Simulation summary

DFT-PBEsol gives monoclinic ordered YMo0.5W0.5As3 in Pm an excess enthalpy over a mechanical mixture of P21/m YWAs3 and P21/m YMoAs3 of 0.408 meV/atom.